WC run on MgRhZn (space group No. 74) finished: calculated VBM–CBM gap = 0.00 eV
PBEsol run on Ti₂Pt₂S₆TeSe (space group No. 8) (remark: doubtful: the gap is so narrow that the bands may be crossed or inverted) finished: calculated VBM–CBM gap = 0.08 eV
SCAN0 run on Mo₃S₃Se₂Te (space group No. 8), under biaxial strain of +1.5% in the (001) plane, other dimensions fixed finished: calculated VBM–CBM gap = 1.88 eV
r2SCAN run on Zn₂SnO₄ (space group No. 121) finished: calculated VBM–CBM gap = 1.56 eV